Calculated properties

* cubic rhodium [Fm-3m], freestanding 0.66 nm (111) film, slab of 3 atomic layers, ordered O adlayer (8 atoms/nm²) on the top surface: PBEsol on rescaled r2SCAN geometries (remark: functionals differ widely on its moments) density of states at the Fermi energy per conductor atom 1.72 states/(eV atom)
* Si-H cleavage by OH⁻(aq) in SiH2F-H, associative pathway, 3 additional explicit waters, etchant concentration 1 mol/L: ωB97M-V/SMD//B3LYP-D4 (remark: this method missed its lab check; no saddle was found, so a constrained structure stands in for it; in ωB97M-V/SMD it lies below a neighboring minimum, so is no barrier from that side) Gibbs free energy of the first transition state (Si-O bond formation and H transfer) relative to the separated reactants at 25 °C 29.7 kJ/mol
* amorphous In-Ga-Zn oxide (In:Ga:Zn = 10:1:1), In atom (bonded to 6 O; 3.46 Å from the defect) at interstitial H (charge -1; as H on metal; nearest metals In at 1.7 Å, In at 2.2 Å, Zn at 2.3 Å, Zn at 3.4 Å and In at 3.5 Å): DFT-r2SCAN (remark: such values missed their lab check, which had only other elements; a learned potential made the glass; usually not the lowest form at this charge; includes a lasting rearrangement of the glass) QCC C_Q for In-115 185 MHz, ηQ 0.68
* [Ga(NH3)(H2O)5]³⁺ complex in water, singlet state, octahedral geometry: B3LYP-D4/C-PCM with no outer waters length of the O–H bond to the most positive H atom 0.974 Å, ZPE 436.4 kJ/mol, Ga coordination number 6
* cubic cobalt disilicide [Fm-3m], W diffusing by the vacancy mechanism, Co sublattice, paired with V_Co, rich limits at the elemental references or the onset of spontaneous vacancy formation, other compounds not considered: RPBE on r2SCAN geometries (remark: the same calculation in r2SCAN missed its lab check; an upper bound; a lower path may be missing; diffusion in real samples may be far faster) activation energy of diffusion with equilibrium vacancies, Co-rich 3.48 eV, activation energy of diffusion with equilibrium vacancies, Si-rich 2.24 eV
* bare Co(0001), butanal adsorbed, 0.84 nm² cell: optB88-vdW//r2SCAN+rVV10 (remark: not checked against measurements) adsorption energy of the intact molecule, negative when bound -1.06 eV
* antiparallel-stacked bilayer ZrSe2 (AbC CbA), under -2% biaxial strain, stacking listed bottom to top, anions in uppercase: r2SCAN+rVV10 (remark: not checked against measurements) stacking energy ΔE_stack relative to the AbC AcB registry 68.54 meV per unit cell, vertical separation between the closest atomic planes of neighboring layers 3.671 Å
* an O vacancy near the interface of amorphous SiO2 on amorphous InGaZnO4 (model 2), 0.5 Å into the amorphous SiO2 from interface 2, at a site bonded to 1 Si + 2 Zn: DFT-r2SCAN (remark: one site in one model; shallow levels aren't counted; includes a wider rearrangement of the stack) charge state stable throughout the band gap of amorphous InGaZnO4 2 e
* amorphous oxide of Ga and Zn in the atomic ratio 2:1, O atom (bonded to 2 Ga and 1 Zn at 1.83 to 2.16 Å), non-defective cell, melt-quench realization 1: DFT-r2SCAN (remark: such values missed their lab check; a learned potential made the glass) ¹⁷O C_Q 3.75 MHz, ηQ 0.75
* Ge(100)-(2×1), with one OH and one H on each dimer, and every OH on the same side of the row, reaction O-H* + SiH3(NiPr2) → O-SiH3* + HNiPr2 (first ligand exchange), 1.28 nm² cell: transition-state theory on rev-vdW-DF2//r2SCAN+rVV10 (remark: r2SCAN+rVV10 missed its lab check on barriers; a higher saddle may lie on the way) log k (base 10, s⁻¹) referenced to the adsorbed state, T = 100 °C 6.1, log k (base 10, s⁻¹) referenced to the adsorbed state, T = 200 °C 7.4, log k (base 10, s⁻¹) referenced to the adsorbed state, T = 300 °C 8.2, log k (base 10, s⁻¹) referenced to the adsorbed state, T = 400 °C 8.7
* gaseous WH, name: tungsten monohydride: ωB97M-V//ωB97X-D3(BJ) spin degeneracy of the electronic ground state 6
* layered hexagonal AlN co-doped with 25 cat% Mg and 12.5 cat% Ta, held flat, fully relaxed Al30Mg12Ta6N48 supercell, one special quasi-random structure: HSE06 on r2SCAN+rVV10 geometries (remark: not checked against measurements) relative energy with respect to the wurtzite phase 53.3 meV per formula unit
* the gas-phase reaction Ga(iPr)3 + H2O → Ga(iPr)2(OH) + C3H8: ωB97M-V//PBE0-D3(BJ) (remark: not checked against measurements) ΔH(298 K) of reaction -94.6 kJ/mol, free energy change ΔG for the reaction at 298 K, 1 bar -102 kJ/mol, free energy change ΔG for the reaction at 500 K, 1 bar -109 kJ/mol, free energy change ΔG for the reaction at 700 K, 1 bar -115 kJ/mol
* O–Pb pair (neutral atoms, isolated), ΔE = E_pair − ΣE_atom, lowest electronic state identified: scalar-relativistic PBE0 (remark: not checked against measurements) interaction energy ΔE_int at 0.2 Å 10296.8 eV, interaction energy ΔE_int at 0.25 Å 6403.3 eV, interaction energy ΔE_int at 0.3 Å 4143.2 eV, interaction energy ΔE_int at 0.35 Å 2796.5 eV, interaction energy ΔE_int at 0.4 Å 1963.0 eV, interaction energy ΔE_int at 0.45 Å 1417.2 eV
* gas-phase dissociation InMe2(OCH2CF3) → InMe(OCH2CF3) + CH3: B2GP-PLYP-D3(BJ)//ωB97X-D3(BJ) (remark: not checked against measurements) bond dissociation energy at 0 K 2.61 eV
* O-covered Mo(110) (0.50 ML, threefold sites, 2×1), surface Mo atom (bonded to O and 10 Mo, and to O of the adsorbate; 1.1 Å below the adsorbate-free surface's top heavy atom; one of 2 alike) beside intact adsorbed OH, areal coverage of 0.89 per square nanometer: r2SCAN on r2SCAN+rVV10 geometries ground-state q_Bader(Mo) 0.55 e, Bader atomic charge q(Mo) in the core-hole final state, hole charge counted 0.11 e, range of initial-state Mo 3d5/2 core-level shifts among like atoms (max − min) 0.05 eV
* SrF + F⁺ + 2e⁻ channel in the electron ionization of gas-phase SrF2: CCSD(T)//ωB97X-D3(BJ) (remark: not checked against measurements) thermochemical onset at 0 K 23.20 eV
* pristine surface of amorphous InGaZnO4, N atom (in C6H18N3Si; bonded to 2 C and Si, and to Zn of the surface) of reacted SiH(NMe2)3 (split into C6H18N3Si (on O and Zn) and H (on Ga)), areal coverage of 0.86 per square nanometer: r2SCAN on r2SCAN+rVV10 geometries (remark: one small patch, and a learned potential made the glass; other products may be lower) ground-state q_Bader(N) -1.42 e, Bader atomic charge q(N) in the core-hole final state, hole charge counted -1.28 e, increase in the adsorbate's Bader electron population with the core hole (an overestimate of the charge transfer) 0.20
* O2 adsorbed on Ni/Si-terminated NiSi(111): detailed balance with unit sticking on RPBE//rev-vdW-DF2 (remark: the same calculation in rev-vdW-DF2 missed its lab check on binding energies) lg(k_des/s⁻¹) at T = 200 °C -9.7, lg(k_des/s⁻¹) at T = 300 °C -5.2, lg(k_des/s⁻¹) at T = 400 °C -2.0
* electron-impact cracking of GaClBr2 gas to GaClBr⁺ + Br + 2e⁻: B2GP-PLYP-D3(BJ)//ωB97X-D3(BJ) (remark: not checked against measurements) thermochemical onset at 0 K 11.45 eV
* Li4Sr3Sb4 [Immm], r2SCAN structure, axes a < b < c: DFT-r2SCAN (remark: without dispersion, so weakly bound layers or chains may lie too far apart; its Fermi surface is small, so slight doping could change this greatly) product of bulk resistivity and electron mean free path for current along a, with constant mean free path 216 ×10⁻¹⁶ Ω m², ρλ along the b axis at constant λ 89.2 ×10⁻¹⁶ Ω m², (ρ₀λ)_c, constant mean free path 1080 ×10⁻¹⁶ Ω m², resistivity-mean free path product ρλ in the constant-λ approximation (from the orientationally averaged conductivity) 179 ×10⁻¹⁶ Ω m²
* In-Ga-Zn oxide (amorphous, 1:1:4 metal atomic ratio), Zn atom (bonded to 4 O; 3.04 Å from the defect) at interstitial H (charge -1; as H on metal; nearest metals In at 1.8 Å, In at 2.0 Å, Zn at 3.0 Å, Zn at 3.0 Å and Zn at 3.2 Å): DFT-r2SCAN (remark: not checked against measurements; a learned potential made the glass; usually not the lowest form at this charge; includes a lasting rearrangement of the glass; without the cell's charged background, about 0.2 eV higher per unit of positive charge; with the core hole its sign may differ) initial-state contribution to the Zn 1s binding energy shift from the average over Zn atoms in the defect-free film -0.30 eV, defect-induced initial-state shift in the Zn 1s binding energy of the same atom -0.57 eV
* orthorhombic Nb5P3 [Pnma]: rev-vdW-DF2 minimum Nb-Nb distance 2.817 Å, minimum Nb-P distance 2.443 Å, minimum P-P distance 3.337 Å
* OH-terminated amorphous Al2O3 (7.2 OH nm⁻²), reaction [C2F3O2]* + Mo(CO)6 → [C2F3O2]Mo(CO)5* + CO at a full inhibitor layer of CF3COOH (bound by CF3COOH + OH* → C2O2F3* + H2O; 3.6 per nm²), less one molecule per cell,, simulation cell cross-section 1.11 nm²: r2SCAN+rVV10 (remark: one patch of a glass that a learned potential made; the slab has a lower form) qB(reacting O, TS) from Bader charge analysis -1.23 e, qB(reacting Mo, TS) from Bader charge analysis 1.41 e, qB(reacting C, TS) from Bader charge analysis 1.18 e